First-principles data

crystal & space group & system & method & result \\
\hline
Mo$_{2}$S$_{8}$Sn & #12 & - & DFT (LDA) & density of states N(E) averaged over approximately E$_{F}$ ± 0.4 eV 0.439 states/eV per atom \\
AuMg$_{3}$Rh$_{4}$ & #139 & - & DFT (r2SCAN) & density of states N(E) averaged over approximately E$_{F}$ ± 0.4 eV 0.707 states/eV per atom; energy difference ΔE with respect to the P4/mmm ordered configuration -28.77 meV atom⁻¹ \\
Al$_{4}$LaOs & #51 & - & r2SCAN+rVV10 & density of states N(E) averaged over approximately E$_{F}$ ± 0.4 eV 0.386 states/eV per atom \\
Sr4MgZn3Ge4 & C2/m & - & DFT (r2SCAN) & density of states N(E) averaged over approximately E$_{F}$ ± 0.4 eV 0.196 states/eV per atom; energy difference ΔE with respect to the Imm2 ordered configuration 0.099 meV atom⁻¹ \\
Mo$_{2}$C (dimolybdenum carbide) & #62 & - & DFT-PBEsol & density of states N(E) averaged over approximately E$_{F}$ ± 0.4 eV 0.515 states/eV per atom \\
Al$_{12}$Mn & #204 & +1.5% uniaxial strain along [111] & DFT (LDA) & density of states N(E) averaged over approximately E$_{F}$ ± 0.4 eV 0.304 states/eV per atom \\
Ga2SbP2As & Pmm2 & - & DFT (r2SCAN) & density of states N(E) averaged over approximately E$_{F}$ ± 0.4 eV 0.378 states/eV per atom \\
Ge$_{2}$S$_{3}$Se & #26 & - & SG4 & density of states N(E) averaged over approximately E$_{F}$ ± 0.4 eV 0.097 states/eV per atom \\